TlPb2BiO4 (Pmn21), carriers: holes by HSE -> hole mass in HSE06, in the lightest direction 2.06 mₑ, hole mass in HSE06, in the heaviest direction 4.41 mₑ, assured density-of-states mass of the holes in HSE06 5.60 mₑ, complexity factor of the holes in HSE06 3.3, assured complexity factor of the holes in HSE06 3.3, least vertical distance from the holes' band to the next, near its edge, in HSE06 0.03 eV